Calculated properties

PET-OMAD-S (machine-learned potential) gives Cd3 S2 Se1 [Cmc2_1] a formation energy of -0.6 eV per atom.

HSE06 gives Au3 V1 Y2 [R-3m] a formation energy of -0.6 eV per atom.

LDA gives Cd5Se3Te2 [R3m] (remark: doubtful: it includes the strain energy of another functional's geometry) a formation energy of -0.4 eV per atom.

PBEsol gives Se2 Sn1 Zn1 [Cm] a formation energy of -0.4 eV per atom.

MS2 predicts that BaAuGa2Al [I-4m2] (remark: doubtful: it includes the strain energy of another functional's geometry) has a formation energy of -0.5 eV per atom.

SCAN+rVV10 predicts that Ge1 Hf1 O8 Si2 [Cmmm] (remark: doubtful: it includes the strain energy of another functional's geometry) has a formation energy of -2.8 eV per atom.

PBEsol gives Cu2 Mg1 S4 Sn1 [P-42m] a formation energy of -0.6 eV per atom.

RPA@r²SCAN predicts that Ag1 O2 Sr1 [P4/mmm] has a formation energy of -1.6 eV per atom.

TM gives Mo1 Nb1 P3 Ti1 [R3] (remark: doubtful: it includes the strain energy of another functional's geometry) a formation energy of -1.0 eV per atom.

RPA@r²SCAN gives Al1 Nb1 Pd2 [P4/mmm] a formation energy of -0.6 eV per atom.

PBEsol gives Al1 Ta1 Zr1 [Imma] a formation energy of -0.3 eV per atom.

PBEsol+D3 gives Cd3Hg2S5 [R3m] a formation energy of -0.6 eV per atom.

PBEsol predicts that Ag1 Ga2 Nb1 [P4/mmm] has a formation energy of -0.2 eV per atom.

HSE06 predicts that Mo2GaC MAX phase [P63/mmc] has a formation energy of -0.1 eV per atom.

r²SCAN predicts that Ba1 Pt1 Te1 [I4_1md] has a formation energy of -1.3 eV per atom.

rSCAN gives Ga2 Rh1 Ru1 [P4/mmm] (remark: doubtful: it includes the strain energy of another functional's geometry) a formation energy of -0.6 eV per atom.

PBEsol gives Ba2 Bi1 In6 Sb1 [Amm2] a formation energy of -0.4 eV per atom.

MS2 gives Pt1 S2 Se2 Sn1 [P3m1] (remark: doubtful: it includes the strain energy of another functional's geometry) a formation energy of -0.4 eV per atom.

PET-MAD-S 1.6 (machine-learned potential) predicts that C1 In1 Ta1 W1 [P-6m2] has a formation energy of -0.2 eV per atom.

PBEsol predicts that Sb3GaP4 [P3m1] has a formation energy of 0.1 eV per atom.

PBEsol predicts that In7 P5 Sb2 [R3m] has a formation energy of -0.1 eV per atom.

HSE06 gives Al3 N7 Sc4 [R-3m] (remark: doubtful: it includes the strain energy of another functional's geometry) a formation energy of -1.7 eV per atom.

HSE06 gives Ba3 Ge1 O5 [P-43m] (remark: doubtful: it includes the strain energy of another functional's geometry) a formation energy of -2.6 eV per atom.

r²SCAN+D4 gives Zn3STe2 [Cc] (remark: doubtful: it includes the strain energy of another functional's geometry) a formation energy of -0.7 eV per atom.

PBEsol gives Ca3In2As4 [C2/m] a formation energy of -0.8 eV per atom.

r²SCAN gives Ga3AlSb2As2 [Pmm2] a formation energy of -0.3 eV per atom.

MACE-MPA-0 (machine-learned potential) gives Mg2 S1 Se2 Zn1 [Cmc2_1] a formation energy of -1.1 eV per atom.

PBEsol gives Cs1 K1 Na2 S2 [P4mm] a formation energy of -1.1 eV per atom.

MACE-MPA-0 (machine-learned potential) predicts that Cd2InBiO6 [R3] has a formation energy of -1.3 eV per atom.

optB86b-vdW predicts that B1 O3 P1 Sr3 [P6_3/mmc] (remark: doubtful: it includes the strain energy of another functional's geometry) has a formation energy of -2.5 eV per atom.

LDA gives Br6 Cs1 Li1 Te1 [P312] a formation energy of -1.2 eV per atom.

MACE-MPA-0 (machine-learned potential) predicts that Cu1 Li4 [I4/mmm] has a formation energy of 0.0 eV per atom.